Compound  Space group  System  Functional  Remark  Result
HfNbCoSi2  No. 119  -  r2SCAN  without LO-TO splitting  maximum zone-center phonon frequency (no LO-TO splitting) 528 1/cm
BaAgPO4  P-42c  -  HSE06+BSE  -  exciton binding energy (lowest direct state) 1.367 eV; first bright exciton energy EX 2.793 eV; spectral reflectance at 589 nm 6.685 %; refractive index at 589 nm 1.697
rocksaline MgWN2  -  under biaxial strain of +2% in the (0001) plane, other dimensions fixed  mBJ  -  average electron effective mass 0.46 m0
FeCoPtNi5  No. 25  -  EAM (force field)  without LO-TO splitting  maximum zone-center phonon frequency (no LO-TO splitting) 308 1/cm
BaSrHf2O6  Fm-3m  -  DD-PBE0  -  theoretical minimum vertical band gap 5.825 eV
AlTaSe4  P2/m  -  HSE06+D3(BJ)  -  electronic density of states near the Fermi level (within about 0.2 eV) 0.086 states/eV per atom
Nb6AlGa  No. 38  -  BEEF-vdW  -  electronic density of states near the Fermi level (within about 0.2 eV) 0.606 states/eV per atom
CdBiI  No. 11  -  LDA  doubtful: it includes the strain energy of another functional's geometry  formation energy from the elements -0.33 eV atom⁻¹